First-principles data

HSE06 gives interstitial O near the interface of amorphous HfO2 on amorphous InGaZn4O7 (0.3 Å into the amorphous HfO2 from interface 2, bonded to 1 O at charge +2, bonded to 1 Hf + 1 In + 1 Zn at charge -2) (remark: one site in one model; includes a wider rearrangement of the stack; the defect moves or rebonds away from this site; not converged with the cell's size; this method missed its lab check) a defect level (0/-2) above E_V of a-InGaZn4O7 of 2.05 eV, a (0/-2) charge transition level below the CBM of amorphous InGaZn4O7 of 0.42 eV, a defect level (0/-2) above E_V of a-HfO2 of 2.06 eV and a (0/-2) charge transition level below the CBM of amorphous HfO2 of 3.49 eV.